r2SCAN+rVV10 predicts that DyPr2K3Te6 [C2/m, No. 12] (remark: 4f levels left out) has an energy above the convex hull of 3 meV per atom, a theoretical density of 5.03 g cm⁻³ and an E_form (SOC) of -1.651 eV per atom.
r2SCAN+rVV10 predicts that C7H11CuI2N2 [C2/m] has a formation energy per atom of -0.18 eV per atom.
DFT-r2SCAN predicts that AlCu3 [R-3m, No. 166] has a bare plasma frequency ω_pl of 7.81 eV, a √⟨v_F²⟩ of 10.3 ×10⁵ m/s, an electrical resistivity times electron MFP of 8.49 ×10⁻¹⁶ Ω m², a smallest intraband plasma frequency of 7.76 eV, a highest plasma frequency ω_p in any direction of 7.90 eV and a figure of merit ρλ along the optimal transport axis of 8.02 ×10⁻¹⁶ Ω m².
DFT-r2SCAN gives Zn2Au4Pd3 [Immm, No. 71] an occupation n_4d per Pd atom of 9.5, an E_F-referenced center of mass of the occupied Pd 4d partial DOS of -2.48 eV, an occupation n_5d per Au atom of 9.8, an E_F-referenced center of mass of the occupied Au 5d partial DOS of -4.35 eV, an occupation n_3d per Zn atom of 10 and an E_F-referenced center of mass of the occupied Zn 3d partial DOS of -7.46 eV.
DFT-r2SCAN predicts that ZnCuNi2Sc4 [R-3m, No. 166] has a CIELAB lightness L* of 66, a colour parameter a* of -3, a b* value of -6 and a C* of 7.
DFT-r2SCAN predicts that CuNa2As [Cmcm, No. 63] has an energy spacing of the two uppermost valence bands of 0.11 eV.
DFT-r2SCAN predicts that Ni3Zr3As4 [I-43d, No. 220] has an occupation n_4p per As atom of 3.8 and a centre of gravity of the occupied As 4p states with respect to the top of the valence band of -3.55 eV.
DFT-r2SCAN predicts that Ni4Ca5 [C2/m, No. 12] has a resistivity × MFP, worst axis of 34.6 ×10⁻¹⁶ Ω m².
DFT-r2SCAN gives TcV5Si2 [P-4m2, No. 115] a CIELAB lightness L* of 82, a colour parameter a* of -1, a b* value of 0.00 and a C* of 1.
r2SCAN+rVV10 gives Bi2Tl3SbSe6 [C2/m, No. 12] an occupation n_5s per Sb atom of 1.9, a centre of gravity of the occupied Sb 5s states with respect to the top of the valence band of -8.54 eV, an occupation n_5p per Sb atom of 2.4, an occupation n_4p per Se atom of 4.5 and a centre of gravity of the occupied Se 4p states with respect to the top of the valence band of -2.84 eV.
DFT-r2SCAN predicts that Nb2TaO7F [Cmmm, No. 65] has a theoretical density of 6.22 g cm⁻³.
DFT-r2SCAN predicts that AuCu3Pt2 [P4/mmm, No. 123] has a resistivity × MFP, worst axis of 11.6 ×10⁻¹⁶ Ω m².